First-principles data

According to DFT (r2SCAN), Ag2O (space group Fd-3m) has a magnetic moment per atom of 0.00 μ_B/atom.

According to DFT-PBEsol, TiReB3 (space group Cmcm) has an enthalpy of formation of -0.74 eV/atom.

At the hybrid DFT (HSE06) level, KGaH3 (space group P21/c) shows a calculated energy band gap of 4.38 eV.

According to DFT (r2SCAN), the (331) surface plane of ScNi4Sn (space group F-43m) (spin-unpolarized) has an E_surf of 1.82 J/m2.